## SiO2 on (001) silicon (model 3), Si atom (bonded to 1 H at 1.46 Å and 3 O at 1.63 to 1.65 Å; bonded to the added H; 1.9 Å into the amorphous SiO2 from the interface) at a regular Si-Si bond with added H (charge -1; 0.5 Å into the Si from the interface) in a stack
HSE06 ΔSCF results
remark: atoms' shifts narrowly missed their lab check; one small model of the interface; the passivant doesn't stay bonded at the defect; the named bond stays whole, and another breaks; the frozen core made Si's shifts 12% too large in test molecules
Si 2p chemical shift relative to the same atom in the absence of the defect: -0.54 eV